Simulation summary

Zr4MnCu in P4/mcc | r2SCAN | maximum atomic magnetic moment μ<sub>max</sub>: 3.07 Bohr magnetons | magnetisation μ<sub>0M</sub>: 0.00 T | absolute DOS spin polarization at E<sub>F</sub>: 0.00 % | energy advantage of parallel spin alignment over the best alternative arrangement: -116 meV per magnetic atom
Mn<sub>6</sub>GeSi in No. 187 | r2SCAN | maximum atomic magnetic moment μ<sub>max</sub>: 3.52 Bohr magnetons | magnetisation μ<sub>0M</sub>: 0.555 T | absolute DOS spin polarization at E<sub>F</sub>: 22 % | energy advantage of parallel spin alignment over the best alternative arrangement: -84 meV per magnetic atom